{"formula": "RuIrCo₂", "sg": "C2/m, monoclinic", "xc": "PET-OMat-S (machine-learned potential)", "heat of formation [eV per atom]": 0.10}
{"formula": "YAlBN₃", "sg": "P3m1, trigonal", "xc": "DFT-r2SCAN", "remark": "without LO-TO splitting", "ω_max(Γ) [cm^-1]": 1068}
{"formula": "ordered Ba₀.₅Sr₀.₅HfO₃", "sg": "P4/mmm, tetragonal", "case": "-2% biaxial strain in the (001) plane", "xc": "PET-OMat-S+D3(BJ) (machine-learned potential)", "total energy per atom referenced to zero strain [meV per atom]": 14.47, "average of the two in-plane principal stresses (tension taken as positive) [GPa]": -8.527}
{"formula": "BAlAsSb", "sg": "P3m1, trigonal", "xc": "r2SCAN+rVV10", "heat of formation [eV per atom]": -0.03}
{"formula": "KBaZrNbO6", "sg": "F-43m", "case": "-0.8% biaxial strain in the (001) plane", "xc": "SCAN", "effective mass of electrons [m0]": 0.51}
{"formula": "NiAs-type chromium monoarsenide", "sg": "P6₃/mmc, hexagonal", "experiment": "CrAs (zincblende, F-43m): saturation moment per atom 1.5 μB (film, 300 K, epitaxial on GaAs(001), field in plane, SQUID magnetometry)", "xc": "DFT-PBE", "magnetic moment per atom [Bohr magnetons per atom]": 1.25}
{"formula": "zinc-blende ZnS", "experiment": "band gap 3.6 eV (sphalerite)", "xc": "GW (G₀W₀@PBE)", "theoretical electronic band gap [eV]": 3.32}
{"formula": "lutetium disilicate", "sg": "C2/m, monoclinic", "case": "-1.2% uniaxial strain along [100]", "xc": "DFT-PBEsol", "total energy per atom referenced to zero strain [meV per atom]": 1.310, "uniaxial stress (+ tensile, − compressive) [GPa]": -2.620}